Computed values

DFT (r2SCAN) predicts that CuAlGaO4 in Imma (remark: doubtful: the cells may differ in a second way, such as a distortion that only some of them made, so their differences needn't come from the stated change) has a crystal density of 5.441 g/cc.
hybrid DFT (HSE06) predicts that InCuSe2 in R-3m has a crystal density of 5.252 g/cc, a nearest-neighbor distance averaged over all atoms of 2.389 angstrom, a cell parameter a of 4.070 angstrom, a unit-cell edge length c of 22.24 angstrom and a mean bond length between the In site and its 6 nearest neighbours of 2.756 angstrom. When InCuSe2 (chalcopyrite, I-42d) is measured, the density is 5.65 g/cm³.
DFT (r2SCAN) predicts that SrIr5 in P6/mmm has a crystal density of 16.31 g/cc, a nearest-neighbor distance averaged over all atoms of 2.714 angstrom, a cell parameter a of 5.381 angstrom, a unit-cell edge length c of 4.258 angstrom and a mean first-shell distance at the Ir site of 2.654 angstrom.
DFT (r2SCAN) predicts that Cu3Ga in I4/mmm has a crystal density of 8.903 g/cc, a nearest-neighbor distance averaged over all atoms of 2.576 angstrom, a cell parameter a of 3.658 angstrom, a unit-cell edge length c of 7.257 angstrom and a mean bond length between the Ga site and its 12 nearest neighbours of 2.580 angstrom.
DFT (r2SCAN) gives Hg3MoN4 in Pmn21 a crystal density of 9.836 g/cc, a nearest-neighbor distance averaged over all atoms of 2.005 angstrom, a cell parameter a of 7.013 angstrom, a lattice parameter b of 6.089 angstrom, a unit-cell edge length c of 5.960 angstrom and a mean bond length between the Hg site and its 4 nearest neighbours of 2.306 angstrom.
DFT-PBEsol predicts that Zr2W in C2/m has a crystal density of 10.30 g/cc, a nearest-neighbor distance averaged over all atoms of 2.784 angstrom, a cell parameter a of 10.69 angstrom, a lattice parameter b of 3.284 angstrom, a unit-cell edge length c of 7.167 angstrom and a β (conventional cell) of 110.1 deg.
DFT (r2SCAN) predicts that pyrochlore Lu2V2O7 (uniaxial strain ∥ [110]: +2.4%) has a crystal density of 7.653 g/cc, a nearest-neighbor distance averaged over all atoms of 1.984 angstrom, a smallest first-neighbour distance of vanadium of 1.903 angstrom, a longest V bond length in the first coordination shell of 1.969 angstrom and a mean transverse strain ε_trans of -0.731 %.
DFT (r2SCAN) gives Mo3In in Pm-3n a crystal density of 10.14 g/cc, a nearest-neighbor distance averaged over all atoms of 2.620 angstrom, a cell parameter a of 5.091 angstrom and a mean bond length between the In site and its 12 nearest neighbours of 2.846 angstrom.
DFT (r2SCAN) gives K2PtTe2 in Cmc21 a crystal density of 5.230 g/cc, a nearest-neighbor distance averaged over all atoms of 2.971 angstrom, a cell parameter a of 4.000 angstrom, a lattice parameter b of 12.78 angstrom, a unit-cell edge length c of 13.13 angstrom and a mean bond length between the Te site and its 2 nearest neighbours of 2.657 angstrom.
DFT (r2SCAN) predicts that Fe3MnB2 in Fmm2 has a crystal density of 7.236 g/cc, a nearest-neighbor distance averaged over all atoms of 2.167 angstrom, a cell parameter a of 4.257 angstrom, a lattice parameter b of 7.236 angstrom, a unit-cell edge length c of 7.274 angstrom and a mean bond length between the Mn site and its 15 nearest neighbours of 2.520 angstrom.
DFT (r2SCAN) gives CoGe2 in Pnnm a crystal density of 7.550 g/cc, a nearest-neighbor distance averaged over all atoms of 2.363 angstrom, a cell parameter a of 5.676 angstrom, a lattice parameter b of 5.758 angstrom, a unit-cell edge length c of 2.749 angstrom and a mean bond length between the Co site and its 6 nearest neighbours of 2.374 angstrom. Experimentally, CoGe2 (face-centered orthorhombic) has a density of 7.5 g/cm³.
r2SCAN+D3(BJ) gives AlTe in C2/m a crystal density of 4.076 g/cc, a nearest-neighbor distance averaged over all atoms of 2.604 angstrom, a cell parameter a of 18.00 angstrom, a lattice parameter b of 4.093 angstrom, a unit-cell edge length c of 10.71 angstrom and a β (conventional cell) of 106.7 deg.
hybrid DFT (HSE06) gives Sr2MgSe3 in Immm a crystal density of 4.412 g/cc, a nearest-neighbor distance averaged over all atoms of 2.912 angstrom, a cell parameter a of 4.212 angstrom, a lattice parameter b of 6.134 angstrom, a unit-cell edge length c of 12.72 angstrom and a mean bond length between the Sr site and its 6 nearest neighbours of 3.078 angstrom.
DFT (r2SCAN) predicts that Na2BaSnBr6 in R3 has a crystal density of 3.771 g/cc, a nearest-neighbor distance averaged over all atoms of 2.951 angstrom, a cell parameter a of 7.690 angstrom, a unit-cell edge length c of 20.16 angstrom and a mean bond length between the Ba site and its 6 nearest neighbours of 3.239 angstrom.
r2SCAN+D3(BJ) gives Hf3TaS6TeSe in Cm a crystal density of 6.677 g/cc, a nearest-neighbor distance averaged over all atoms of 2.532 angstrom, a cell parameter a of 12.31 angstrom, a lattice parameter b of 7.204 angstrom, a unit-cell edge length c of 6.256 angstrom and a β (conventional cell) of 90.31 deg.
DFT (r2SCAN) predicts that Ti2V3Fe in R-3m has a crystal density of 6.010 g/cc, a nearest-neighbor distance averaged over all atoms of 2.538 angstrom, a cell parameter a of 5.033 angstrom, a unit-cell edge length c of 11.50 angstrom and a mean bond length between the Fe site and its 6 nearest neighbours of 2.405 angstrom.